DFT results

When SiH2(NEt2)2 adsorbed on α-cristobalite SiO2(101) with 4.9 F per nm² (undissociated, 0.61 molecules/nm²) is calculated with r²SCAN+rVV10, the shortest nonbonded distance from adsorbate H to surface Si is 2.97 Å.